Within HSE06 on r2SCAN geometries, an In atom (bonded to 4 O at 2.06 to 2.14 Å) in a-In2O3 (pristine structure from quench run 6) (remark: such values missed their lab check, which had only other elements; a learned potential made the glass) is found to have an indium-115 quadrupolar coupling C_Q of 248 MHz. Within HSE06 on r2SCAN geometries, an In atom (bonded to 6 O at 2.12 to 2.36 Å) (the higher in coupling of 2 such) in amorphous In-Ga oxide (In:Ga = 3:1) (defect-free, quenched sample 6) (remark: such values missed their lab check, which had only other elements; a learned potential made the glass) is found to have an indium-115 quadrupolar coupling C_Q of -133 MHz. Within r2SCAN, an In atom (bonded to 6 O at 2.05 to 2.37 Å) in amorphous oxide with a metal composition of In:Ga:Zn = 2:1:3 (pristine structure from quench run 6) (remark: such values missed their lab check, which had only other elements; a learned potential made the glass) is found to have an indium-115 quadrupolar coupling C_Q of 256 MHz and an asymmetry parameter η of the electric field gradient tensor of 0.70. An In atom (bonded to 5 O; to 6 O without the defect; 3.56 Å from the defect) at an O vacancy (charge +2; the missing O was bonded to 2 In and 1 Ga; nearest metals In at 2.0 Å, In at 2.1 Å, Ga at 2.4 Å, In at 2.9 Å and Ga at 3.4 Å) in amorphous In-Ga oxide (In:Ga = 2:1) was studied in HSE06 on r2SCAN geometries (remark: such values missed their lab check, which had only other elements; a learned potential made the glass; includes a lasting rearrangement of the glass), where its indium-115 quadrupolar coupling C_Q equals 289 MHz. Within r2SCAN, an In atom (bonded to 5 O; 3.03 Å from the defect) at interstitial H (charge -1; as H on metal; nearest metals Ga at 1.8 Å, In at 2.1 Å, In at 2.3 Å, In at 3.0 Å and Ga at 3.3 Å) in amorphous InGaO_x (In/Ga = 1/1) (remark: such values missed their lab check, which had only other elements; a learned potential made the glass; usually not the lowest form at this charge) is found to have an indium-115 quadrupolar coupling C_Q of 291 MHz and an asymmetry parameter η of the electric field gradient tensor of 0.61. Within HSE06 on r2SCAN geometries, an In atom (bonded to 5 O; 3.17 Å from the defect) at interstitial H (charge -1; as H on metal; nearest metals In at 1.7 Å, Ga at 2.4 Å, Ga at 2.9 Å, In at 2.9 Å and In at 3.2 Å) in amorphous In-Ga-Zn oxide (In:Ga:Zn = 3:1:1) (remark: such values missed their lab check, which had only other elements; a learned potential made the glass; usually not the lowest form at this charge) is found to have an indium-115 quadrupolar coupling C_Q of 176 MHz. An In atom (with a share of the trapped electrons; neighbours O at 2.16, 2.17 and 2.57 Å; H at 1.74 Å; nearest metal In at 2.76 Å; 1.53 Å from the defect) at an O vacancy with one H 2.4 Å away (charge -1; as H on metal; the missing O was bonded to 2 In, 1 Ga and 1 Zn; the metals nearest to the vacant site are In at 1.5 Å, In at 1.8 Å, Zn at 2.6 Å, Ga at 2.9 Å and Zn at 3.7 Å) in amorphous In-Ga-Zn oxide (In:Ga:Zn = 5:1:3) was studied in LAK on r2SCAN geometries (remark: such values missed their lab check, which had only other elements; a learned potential made the glass; it may ionize in a larger cell; metals trap two of the electrons, and in HSE06 such forms are almost never as stable as charge +1), where its indium-115 quadrupolar coupling C_Q equals -387 MHz and its asymmetry parameter η of the electric field gradient tensor equals 0.62. An In atom (bonded to 5 O at 2.09 to 2.22 Å) (the lower in coupling of 2 such) in amorphous InZnO_x (In/Zn = 5/1) (pristine structure from quench run 6) was studied in HSE06 on r2SCAN geometries (remark: such values missed their lab check, which had only other elements; a learned potential made the glass), where its indium-115 quadrupolar coupling C_Q equals 138 MHz.